DFT results

r2SCAN+rVV10 predicts that the band of the O-H stretch of hydrogen-bonded OH bonded to Si (one mode per cell) at the reacting site after the step O-H* + Hf(OEt)4 → O-Hf(OEt)3* + EtOH on low-cristobalite SiO2(101) (single-silanol coverage: 4.9 nm⁻²) (lateral cell size 1.6 nm²) (remark: the product may have lower forms) has a mean length of the stretching bonds of 0.997 Å, a Cartesian force constant between the bond's two atoms (along the bond) of 33.8 eV/Å² and a hydrogen-bond length from H to O of 1.66 Å.
rev-vdW-DF2 predicts that the band of the O-H stretch of OH bonded to Si (one mode per cell) at the reacting site after the step H2O(g) → OH* + H* (at two bonded surface atoms (bare Si and bare Si)) on H/Si(110) (H-capped everywhere but the reacting site) (lateral cell size 1.3 nm²) (remark: the product may have lower forms) has a mean length of the stretching bonds of 0.975 Å.
r2SCAN+rVV10 predicts that the band of the symmetric N-H stretch of hydrogen-bonded NH2 bonded to Ru and Si (one mode per cell) at the reacting site after the step Ru(chd)(CO)3 → Ru(chd)(CO)2* + CO (chd = 1,3-cyclohexadiene) on NH2/NH-terminated β-Si3N4(0001) (6.0 NH2 nm⁻², 6.0 NH nm⁻²) (lateral cell size 1.5 nm²) (remark: the product may have lower forms) has a mean length of the stretching bonds of 1.021 Å, a Cartesian force constant between the bond's two atoms (along the bond) of 37.8 eV/Å² and a hydrogen-bond length from H to N of 2.14 Å.